Calculated properties

compound & system & theory & remark & vertical level above valence band of Si (charge -1 to 0) [eV] & relaxation energy after the vertical transition (charge -1 to 0) [eV] & mass-weighted displacement ΔQ between the charge states (0/-1) [amu^½ Å] \\
\hline
V_Si near the SiO$_{2}$/Si(111) interface & 3.8 Å into the Si from interface 2, at a site bonded to 4 Si & HSE06 & one site in one model; one charge is only metastable; a nearby site is lower; a lower state of another sort isn't counted; includes a wider rearrangement of the stack; the defect moves or rebonds away from this site; this method missed its lab check; includes rebonding & 0.56 & 0.61 & 12.6 \\